A two-dimensional structure of BiSF (space group Pnma, No. 62) (thickness of 2 layers) was studied in HISS+SOC, where its ionization potential equals 6.93 eV.
Zr2MoB6 (space group P6/mmm, No. 191) was studied in DFT-PBEsol, where its elastic constant C33 equals 351.8 GPa, its elastic constant C44 equals 225.6 GPa, its Poisson's ratio (Hill average) equals 0.208, its longitudinal speed of sound in a polycrystal equals 8.915 km/s, its transverse speed of sound in a polycrystal equals 5.412 km/s and its elastic Debye temperature equals 839.2 K.
Within DFT-HSE06, a Hg dopant on a Ga site (site 3 of 3) in Ga7P3As4 (space group R3, No. 146) (1/14 substitution) (remark: doubtful: it includes the strain energy of another functional's geometry) is found to have a substitution energy of 2.23 eV.
Co4Pt5Zn (space group P4/mmm, No. 123) was studied in DFT-HSE06 (remark: doubtful: the cells may be in different spin or electronic states, so their differences needn't come from the stated change), where its net moment equals 1.02 μB per atom.
Within DFT-HSE06, the (001) Mn2Pt6Ni surface (space group Fmmm, No. 69) (5.8 Å slab) (remark: not the ground state; doubtful) is found to have a work function of 4.98 eV.
MoPd9Ag2 (space group P4/mmm, No. 123) was studied in vdW-DF-C09, where its density of states within about 0.4 eV of the Fermi level equals 1.002 states/eV per atom.
Within vdW-DF2, the (110) Sc5IrNi4 surface (space group P4/mmm, No. 123) (6.6 Å slab) is found to have a calculated band gap of 0.00 eV.
A P dopant on an O site (site 2 of 3) in magnesia (space group Ibam, No. 72) (1/24 substitution) was studied in DFT-HSE06 (remark: doubtful), where its calculated widest gap near the Fermi level equals 1.675 eV. Measurements on undoped MgO (phase not stated) find a band gap of 7.8 eV (bulk value, approximate).
Within DFT-PBEsol, ZrTa2 (space group P63/mmc) is found to have a volume of 19.5 Å³ per atom.
Within DFT-r2SCAN, TiTa2WN4 (space group P3m1, No. 156) is found to have a lattice constant a of 2.903 Å and a lattice constant c of 11.36 Å.
Within r²SCAN+SOC, Ta8Ru (space group I4/mmm) is found to have a density of states within about 0.2 eV of the Fermi level of 0.925 states/eV per atom.
Within DFT-PBEsol, Li substituting for Ti in TiS (space group P63/mmc) (1 in 18) is found to have a density of states within about 0.4 eV of the Fermi level of 0.597 states/eV per atom.
BiSb5Te8 (space group Immm, No. 71) was studied in DFT-r2SCAN, where its energy of formation equals -0.09 eV per atom.
the (010) K2PdF3Br surface (space group Amm2, No. 38) (19.8 Å slab) was studied in DFT-HSE06, where its calculated band gap equals 2.57 eV.
Within DFT-PBEsol, Ba2Mg2Au2SiGe3 (space group C2, No. 5) (remark: doubtful: it relaxed to a cell whose proportions differ from the given one's by over 8%) is found to have a density of states within about 0.4 eV of the Fermi level of 0.277 states/eV per atom and an energy of mixing from BaMgAuSi2 and BaMgAuGe2 in the I-4m2 structure of -1.190 meV/atom.
the (110) CaSbO4 surface (space group P-1, No. 2) (11.4 Å slab) was studied in TASK, where its electron affinity equals 2.64 eV.
A neutral missing N atom (4-fold site) in zirconium(IV) nitride (space group R-3m, No. 166) (28-atom host supercell) was studied in DFT-HSE06, where its calculated widest gap near the Fermi level equals 0.986 eV and its calculated gap between filled and empty levels equals 0.000 eV. In experiments on undoped Zr3N4 (cubic (c-Zr3N4), I-43d), the band gap is 1.6 eV.
Mn2FeCoAl2 (space group P4mm, No. 99) was studied in N12, where its volume equals 11.3 Å³ per atom.
HfSn7B4N4 (space group Cm, No. 8) was studied in MS0 (remark: doubtful: it includes the strain energy of another functional's geometry), where its energy of mixing from Hf2BN and Sn2BN in the Cmcm structure equals -46.04 meV/atom.
Within DFT-PBEsol, Ca3Ga4Al2 (space group C2/m, No. 12) is found to have a volume of 21.5 Å³ per atom.
Within DFT-HSE06, a C dopant on a N site (next to 1 Ge and 3 Si) in ZrGe2Si3N8 (space group Imm2, No. 44) (1/16 substitution) (remark: doubtful: it includes the strain energy of another functional's geometry) is found to have a substitution energy of 3.59 eV.
Within AM05, Rb2BaCd2Se2S2 (space group Cm, No. 8) (remark: doubtful: it includes the strain energy of another functional's geometry) is found to have an energy of mixing from Rb2BaCd2Se4 and Rb2BaCd2S4 in the C2/m structure of 1.833 meV/atom.
the (100) Au2Al surface (space group Pnma, No. 62) (10.2 Å slab) was studied in DFT-HSE06, where its calculated band gap equals 0.00 eV. When bulk Au2Al (phase not stated) is measured, the band gap is 0 eV (metallic, no gap).
Within PET-OMat-S (machine-learned potential), the (11-20) Si3C surface (space group P-6m2, No. 187) (6.8 Å slab) is found to have a surface energy of 0.52 J/m².